Au3Fe (C2/m) was studied in MACE-MPA-0 (machine-learned potential), where its ΔEf equals 0.14 eV/atom.
Within PBEsol, Hf3Zr3N4 (C2/m) (remark: doubtful: it includes the strain energy of another functional's geometry) is found to have a ΔEf of -1.77 eV/atom.